First-principles data

crystal, symmetry, case, functional, remark, result
ScPdGe, P-62m, geometry optimized at the r²SCAN level, HSE06 + Boltzmann transport with a constant mean free path, not checked against measurements, transverse orbital magnetoresistance Δρ/ρ at Bλ = 100 T nm (averaged over three axes) 1.9 %; transverse orbital magnetoresistance Δρ/ρ at Bλ = 1000 T nm (averaged over three axes) 45 %; orbital Δρ∥/ρ0 averaged over three axes at Bℓ = 100 T·nm 1.0 %; orbital Δρ∥/ρ0 averaged over three axes at Bℓ = 1000 T·nm 20 %
"Nb–Cd pair (neutral atoms, isolated)", -, "lowest-energy electronic solution found, vs. two non-interacting atoms", scalar-relativistic ωB97M-V, not checked against measurements, V(r = 0.7 Å) 969.8 eV; V(r = 0.8 Å) 571.6 eV; V(r = 0.9 Å) 345.4 eV; V(r = 1 Å) 216.4 eV; V(r = 1.1 Å) 140.0 eV; V(r = 1.2 Å) 92.72 eV